Simulation summary

With r²SCAN + SOC, we obtain for monoclinic zinc hafnium chloride (Zn₂HfCl₈) (No. 12) an Eg (r2SCAN+SOC) of 3.82 eV.

With r²SCAN + SOC, we obtain for monoclinic lithium strontium gold sulfide (LiSrAuS₂) (No. 13) an Eg (r2SCAN+SOC) of 2.33 eV.

With r²SCAN + SOC, we obtain for monoclinic strontium phosphide (SrP₇) (No. 14) an Eg (r2SCAN+SOC) of 1.25 eV.

With r²SCAN + SOC, we obtain for orthorhombic C₇H₅F₂NO₂ (No. 19) an Eg (r2SCAN+SOC) of 3.93 eV.

Calculations on SnO(SeO3) (Ima2) with r²SCAN + SOC yield an Eg (r2SCAN+SOC) of 2.83 eV.

Calculations on orthorhombic Y₂SeS₂ (No. 71) with r²SCAN + SOC yield an Eg (r2SCAN+SOC) of 2.18 eV.

With r²SCAN + SOC, we obtain for monoclinic Y₂OTe₂ (No. 12) an Eg (r2SCAN+SOC) of 0.34 eV.

With r²SCAN + SOC, we obtain for monoclinic cesium rhodium selenide (CsRh₅Se₈) (No. 12) an Eg (r2SCAN+SOC) of 0.21 eV.

Calculations on C3H5N7O7 (Pc) with r²SCAN + SOC yield an Eg (r2SCAN+SOC) of 2.66 eV.

With r²SCAN + SOC, we obtain for triclinic cesium silver lead chloride (CsAgPb₂Cl₆) (No. 1) an Eg (r2SCAN+SOC) of 2.28 eV.

Calculations on monoclinic C₂H₆N₂O (No. 14) with r²SCAN + SOC yield an Eg (r2SCAN+SOC) of 5.64 eV.

With r²SCAN + SOC, we obtain for Sr2NbWN5 (Cmc21) an Eg (r2SCAN+SOC) of 2.32 eV.

Calculations on monoclinic Li₃Sc₂P₃O₁₂ (No. 14) with r²SCAN + SOC yield an Eg (r2SCAN+SOC) of 5.49 eV.

Calculations on tetragonal Hg₂Tl₅I₄Br₅ (No. 140) with r²SCAN + SOC yield an Eg (r2SCAN+SOC) of 2.18 eV.

Calculations on Fr2ThO3 (C2/m) with r²SCAN + SOC yield an Eg (r2SCAN+SOC) of 2.93 eV.

With r²SCAN + SOC, we obtain for orthorhombic GaBa₃S₄Br (No. 62) an Eg (r2SCAN+SOC) of 3.51 eV.